First-principles data

We ran PBE on a neutral C vacancy (site 3 of 4) in GeSi4C4Sn [P3m1] (30-atom cell) and found that its DOS near EF (about ±0.4 eV) is 0.171 states/eV per atom. When Li3LaPSb [#156] is calculated with HSE06, the calculated minimum direct band gap is 1.542 eV. When Ta2Cr3NbC6 [#47] is calculated with PBEsol, the net magnetization is 0.47 μB per atom. When a (11-20) slab of ordered Mg0.25Zn0.75O [#156] (4.9 Å thin film) is calculated with PET-MAD-S 1.6 (machine-learned potential), the surface energy per unit area is 1.30 J/m².